Formula; Case; Method; Remark; Result
Ru substituting for Sc at the Al₃Sc(111)/Ti-terminated TiN(111) coincidence interface; one solute atom per 0.87 nm², matched at 1:4 surface cells, rotated by 0°, TiN strained by -3.4% and -3.4%; RPBE; "not checked against measurements; an idealized interface, with no sites tried inside the TiN"; lowest segregation energy, referenced to a substitutional site in bulk Al₃Sc (negative values favour segregation) -1.17 eV
Mn on Al sites at the coincidence-matched interface of Si-terminated 3C-SiC(111) with Al₃Sc(111); substituting on the most open Al site, one solute atom per 1.16 nm², matched at 4:13 surface cells, rotated by 13.9°, SiC strained by 4.1% and 4.1%; r2SCAN; "not checked against measurements; an idealized interface, with no sites tried inside the SiC"; E_seg relative to a substitutional site in bulk Al₃Sc (negative if bound) -0.09 eV
Ti-for-Al substitution at the Al₃Sc(111)‖bilayer-graphene coincidence interface; one solute atom per 0.87 nm², matched at 3:16 surface cells, rotated by 30°, graphene strained by 1.8% and 1.8%; RPBE+D4; "not checked against measurements; an idealized interface, with no sites tried inside the graphene"; lowest segregation energy, referenced to a substitutional site in bulk Al₃Sc (negative values favour segregation) -0.01 eV